Within transition-state theory on r2SCAN+rVV10, tetrakis(dimethylamido)molybdenum adsorbed on OH-terminated amorphous HfO2 (6.7 OH nm⁻²) (1.19 nm² cell) (remark: not checked against measurements; a structure isn't fully relaxed; one patch of a glass that a learned potential made) is found to have a Arrhenius activation energy of molecular desorption (250 °C) of 1.38 eV, a log10 of the prefactor of molecular desorption in s⁻¹ (250 °C) of 23.4, a log10 of the rate constant of molecular desorption in s⁻¹ (150 °C) of 6.9, a log10 of the rate constant of molecular desorption in s⁻¹ (250 °C) of 10.1 and a log10 of the rate constant of molecular desorption in s⁻¹ (350 °C) of 12.2.

Within transition-state theory on rev-vdW-DF2//r2SCAN+rVV10, the reaction Hf(NMe2)4 → Hf(NMe2)3* + NMe2* (Hf(NMe2)4 = tetrakis(dimethylamido)hafnium) at a full inhibitor layer of butyltrihydroxysilane (bound by Si(nBu)(OH)3 → SiC4H11O3* + ½ H2; 5.4 per nm²), less one molecule per cell, on bare W(110) surface (1.48 nm² cell, gas at 10 Pa) (remark: not checked against measurements; from a constrained structure, not a true saddle; the final products' energy is unknown; the inhibitors move aside, over an unknown barrier; the reference layer relaxed to a lower form; with estimated vibrations) is found to have a log10 of the net rate per site in s⁻¹, ignoring competing reactions (150 °C) of -69.0, a log10 of the net rate per site in s⁻¹, ignoring competing reactions (250 °C) of -57.1 and a log10 of the net rate per site in s⁻¹, ignoring competing reactions (350 °C) of -49.1.